First-principles data

We ran r2SCAN with HSE06 band edges on a film of ZrIr₃ on beryllium telluride (001) (remark: this method failed its lab check) and found that its Schottky barrier to the conduction band is 1.81 eV and its Schottky barrier to the valence band is 0.60 eV.
When Pd₃Ti on an amorphous zirconia substrate is calculated with r2SCAN meta-GGA (remark: a learned potential made the glass; this method failed a lab check: effective work function on HfO₂), the effective work function (EWF) is 4.232 eV.
We ran r2SCAN with HSE06 band edges on Ta₃Ti on an amorphous zirconia substrate (remark: a learned potential made the glass; doubtful) and found that its Schottky barrier to the valence band is 4.075 eV.
We ran r2SCAN with HSE06 band edges on a film of HfRu on 3C-SiC(110) (remark: this method failed its lab check) and found that its Schottky barrier to the conduction band is -0.08 eV and its Schottky barrier to the valence band is 2.30 eV.
When the silver(111)/Hf-terminated strontium hafnate (010) interface is calculated with r2SCAN+rVV10, the equilibrium interfacial distance d_0 is 2.46 Å.
We ran HSE06 hybrid DFT on Be impurity on the Ga site at the Pd(001)/GaN(0001) interface (1.42·10¹⁴ at./cm²) (remark: a lone dopant may differ; an idealized interface; the same calculation in r2SCAN failed its lab check on Si and Ge) and found that its ΔE (substituting for Ga in bulk GaN, relative to the main interface site) is 1.06 eV, its relative energy (substituting for Ga in atomic layer 3 of GaN, vs. main interface site) is 0.29 eV and its energy change on moving the impurity from the main interface site to the Ga site in the first atomic layer of GaN is 0.00 eV.
We ran r2SCAN+rVV10 with HSE06 band edges on the copper(I) bromide (110)/copper aluminum diselenide (110) heterojunction (remark: this method missed its lab check) and found that its ΔE_v (film relative to the substrate) is -0.03 eV and its ΔE_c (film relative to the substrate) is -0.15 eV.
We ran HSE06 with spin–orbit coupling on MgSe0.9375Te0.0625/ZnSe0.375Te0.625 on InP(001) and found that its ΔE_c (second layer relative to the first layer) is -0.060 eV, its ΔE_v (first layer relative to the second layer) is -1.267 eV, its calculated E_g(first layer) is 3.183 eV and its calculated E_g(second layer) is 1.857 eV.
When F-43m InSb(110) on Fd-3m MgAl2O4(110) is calculated with r2SCAN+rVV10 with HSE06 band edges, the ΔE_v (film relative to the substrate) is 3.47 eV and the ΔE_c (film relative to the substrate) is -3.71 eV.
When a sodium octafluoroprotactinate(V) (110)/aluminum antimonide (110) stack is calculated with r2SCAN+rVV10, the work of separation is 0.63 J/m2, the shortest interatomic distance across the interface is 1.72 Å and the interface dipole potential is -0.53 eV.
When a BaAg₅(0001)/strontium carbonate (001) stack is calculated with r2SCAN+rVV10 (remark: this method failed a lab check: work of separation), the work of separation is 0.85 J/m2.
We ran r2SCAN+rVV10 on a titanium dioxide (110) [P4₂/mnm]/t-ZrO₂(100) stack and found that its work of separation is 1.29 J/m2, its shortest interatomic distance across the interface is 1.74 Å and its interface dipole potential is 1.62 eV.